Computed values

When LaMgAg2 [P63/mmc] is calculated with r2SCAN, the computed band gap is 0.00 eV.

When NaIn3Cl4 [Pmn21] is calculated with r2SCAN+rVV10, the computed band gap is 1.81 eV.

When Ba2Pd6AlSn [C2/m] is calculated with r2SCAN, the computed band gap is 0.00 eV.

We ran HSE06 on C14H14ClNO6 [P-1] and found that its computed band gap is 3.80 eV.